[transition-state theory on rev-vdW-DF2//r²SCAN+rVV10] amorphous Si2N2O with 1.7 NH2, 3.4 OH and 3.4 NH per nm², tricarbonyl(trimethylenemethane)ruthenium adsorbed on a full inhibitor layer of (dimethylamino)trimethylsilane (bound by SiMe3(NMe2) + H* → SiC3H9* + C2H7N; 2.5 per nm²), 1.18 nm² cell, gas at 10 Pa (remark: not checked against measurements; one patch of a glass that a learned potential made; the slab has a lower form; with estimated vibrations): log10 θeq of the intact molecule at 250 °C, neglecting reactions = -11.0
[a mean-field microkinetic model on optB88-vdW//rev-vdW-DF2 (worse than guessing on published processes)] thermal ALD of Ir on Ir(111) from Ir(EtCp)(CO)2, then HCHO, doses: 10 Pa for 2 s then 100 Pa for 10 s, with 5 s purges (remark: this model missed its lab check; the precursor already loosens a ligand as it lands; the model has no sink for the precursor's carbon, so any that stays limits growth; self-limited growth, with solid C favoured; may be a numerical spike; growth that counts as self-limited may still rise with the dose): net Ir deposition per ALD cycle at 100 °C = 1.0 atoms/nm²